{"compound": "Li8HfO6", "space_group": "R-3", "system": "-1.5% isotropic strain within the (0001) plane", "method": "DFT (PBEsol)", "volume [Å³/atom]": 8.5}
{"compound": "In2STe2", "system": "2D sheet", "method": "PBE+D3(BJ)", "remark": "without LO-TO splitting", "highest zone-center phonon frequency [cm-1]": 248}
{"compound": "KAgCoO2", "space_group": "P-1", "method": "PBE+U", "formation energy [eV/atom]": -1.03}
{"compound": "ordered Ta0.5Nb0.5O2", "space_group": "Cmmm", "method": "SevenNet-l3i5 (machine-learned potential)", "remark": "without LO-TO splitting", "highest zone-center phonon frequency [cm-1]": 614}
{"compound": "CuAu-type Ga0.5In0.5P", "method": "MACE-MPA-0 (machine-learned potential)", "formation energy [eV/atom]": -0.31}
{"compound": "Ni4InSi", "space_group": "P-6m2", "method": "DFT (PBEsol)", "formation energy [eV/atom]": -0.24}
{"compound": "InTe (indium monotelluride)", "space_group": "P63/mmc", "system": "-1.2% isotropic strain within the (0001) plane", "method": "PBE+D3(BJ)", "energy relative to the unstrained cell [meV/atom]": 2.034, "mean in-plane stress, positive in tension [GPa]": -0.725}
{"compound": "BiScO3 (bismuth scandate)", "space_group": "P3m1", "method": "MS2", "computed smallest direct gap [eV]": 1.279}
{"compound": "LiAuIn2Se4", "space_group": "I-4", "method": "DFT (PBE)", "computed band gap [eV]": 0.39}
{"compound": "NaTi2Mn6O13", "space_group": "R-3", "method": "r2SCAN meta-GGA", "largest spin moment on one atom [μB]": 3.940}
{"compound": "ordered NbAs0.25P0.75", "space_group": "C2", "system": "+1% isotropic strain within the (010) plane", "method": "DFT (PBEsol)", "longest distance from Nb to its first shell of neighbours [Å]": 2.580, "strain normal to the (010) plane [%]": -0.903}
{"compound": "Na2KS3", "space_group": "Amm2", "method": "DFT-LDA", "computed smallest direct gap [eV]": 1.460}